a-GaZnO (Ga:Zn = 1:1), Ga atom (bonded to 4 O; 1.99 Å from the defect) at an O vacancy (charge +2; the missing O was bonded to 2 Ga and 1 Zn; nearest metals Ga at 2.0 Å, Ga at 2.1 Å, Zn at 2.1 Å, Ga at 2.2 Å and Ga at 3.2 Å)
functional: LAK on r2SCAN geometries
remark: such values missed their lab check; a learned potential made the glass; includes a lasting rearrangement of the glass
gallium-71 quadrupolar coupling C_Q: 40.3 MHz

a-GaZnO (Ga:Zn = 5:1), Ga atom (bonded to 5 O at 1.88 to 2.07 Å), quenched structure 7, no defects
functional: DFT (r2SCAN)
remark: such values missed their lab check; a learned potential made the glass; the sign means little, as η is near 1
gallium-71 quadrupolar coupling C_Q: -22.4 MHz
EFG asymmetry parameter η: 0.99

a-In–Ga–Zn–O with cation ratio In:Ga:Zn = 1:4:1, Ga atom (bonded to 5 O; to 6 O without the defect; 2.35 Å from the defect) at an O vacancy holding one H (charge +1; as H on metal; the missing O was bonded to 3 Ga; nearest metals Ga at 1.7 Å, Ga at 1.9 Å, Ga at 2.4 Å, Ga at 3.6 Å and Ga at 3.8 Å)
functional: HSE06 on r2SCAN geometries
remark: such values missed their lab check; a learned potential made the glass
gallium-71 quadrupolar coupling C_Q: 14.8 MHz

a-GaZnO (Ga:Zn = 2:1), Ga atom (bonded to 4 O and 1 H; to 4 O without the defect; 1.51 Å from the defect) at an O vacancy holding one H (charge -1; as H on metal; the missing O was bonded to 3 Ga; nearest metals Ga at 1.5 Å, Ga at 2.0 Å, Zn at 2.7 Å, Ga at 2.8 Å and Zn at 3.4 Å)
functional: LAK on r2SCAN geometries
remark: such values missed their lab check; a learned potential made the glass; metals trap two of the electrons
gallium-71 quadrupolar coupling C_Q: 7.4 MHz

a-GaZnO (Ga:Zn = 1:2), Ga atom (bonded to 5 O at 1.86 to 2.04 Å), quenched structure 6, no defects
functional: DFT (r2SCAN)
remark: such values missed their lab check; a learned potential made the glass; the sign means little, as η is near 1
gallium-71 quadrupolar coupling C_Q: -8.2 MHz
EFG asymmetry parameter η: 0.97

a-InGaO (In:Ga = 1:1), Ga atom (bonded to 4 O and 1 H; to 4 O without the defect; 1.71 Å from the defect) at an O vacancy holding one H (charge +1; as H on metal; the missing O was bonded to 3 Ga; nearest metals Ga at 1.7 Å, Ga at 2.0 Å, Ga at 2.3 Å, Ga at 3.3 Å and In at 3.5 Å)
functional: HSE06 on r2SCAN geometries
remark: such values missed their lab check; a learned potential made the glass
gallium-71 quadrupolar coupling C_Q: -22.1 MHz

amorphous In-Ga oxide (In:Ga = 1:5), Ga atom (bonded to 4 O; to 5 O without the defect; 3.80 Å from the defect) at an O vacancy holding one H (charge +1; as H on metal; the missing O was bonded to 1 In and 2 Ga; nearest metals Ga at 1.8 Å, In at 2.3 Å, Ga at 3.0 Å, Ga at 3.6 Å and Ga at 3.7 Å)
functional: HSE06 on r2SCAN geometries
remark: such values missed their lab check; a learned potential made the glass; includes a lasting rearrangement of the glass
gallium-71 quadrupolar coupling C_Q: -15.7 MHz

non-crystalline Ga2O3, Ga atom (bonded to 5 O; 3.28 Å from the defect) at an O vacancy holding two H (charge 0; as two H on metals; the missing O was bonded to 3 Ga; nearest metals Ga at 1.9 Å, Ga at 2.2 Å, Ga at 2.6 Å, Ga at 2.7 Å and Ga at 2.9 Å)
functional: LAK on r2SCAN geometries
remark: such values missed their lab check; a learned potential made the glass; the sign means little, as η is near 1
gallium-71 quadrupolar coupling C_Q: -11.8 MHz